Calculated properties

Zn2SnSiO6 [R3], +0.8% biaxial strain in the (0001) plane by PET-OMAD-S (machine-learned potential) → energy relative to the unstrained cell 1.719 meV/atom, mean in-plane stress, positive in tension 3.364 GPa